Simulation summary

At the SevenNet-0 (machine-learned potential) level, Zr4CuIn3 [P4/mmm] shows a ΔHf of -0.27 eV atom⁻¹.

At the PBEsol level, Ni6 Si1 Ta1 [P4/mmm] shows a ΔHf of -0.44 eV atom⁻¹.

According to HSE06+D3(BJ), Hf1 Pt2 S3 Se3 [P3m1] (remark: doubtful: it includes the strain energy of another functional's geometry) has a ΔHf of -0.82 eV atom⁻¹.

According to r²SCAN, Gd2 Hf1 N2 S2 [I4/mmm] (remark: doubtful: it includes the strain energy of another functional's geometry) has a ΔHf of -2.06 eV atom⁻¹.

According to SCAN+rVV10, TlPbI3 [Pnma] (remark: doubtful: it includes the strain energy of another functional's geometry) has a ΔHf of -0.88 eV atom⁻¹.

According to PBEsol, Ga3 Nb2 Si1 [Fddd] has a ΔHf of -0.30 eV atom⁻¹.

At the RPA@r²SCAN level, Ti3NbC2N2 [R3m] shows a ΔHf of -1.24 eV atom⁻¹.

At the r²SCAN+rVV10 level, Mo1 Se4 Te2 V2 [P-6m2] shows a ΔHf of -0.64 eV atom⁻¹.